Compound  Symmetry  System  Functional  Lattice constant a [Å]  Lattice constant c [Å]  Density [g/cm³]  Mean distance to the nearest neighbour [Å]  Mean distance from the Pb site to its 4 nearest neighbours [Å]
trigonal Cd<sub>5</sub>PbS<sub>5</sub>Se  P3m1, #156  0.5 GPa  r²SCAN  4.206  21.28  5.136  2.571  2.859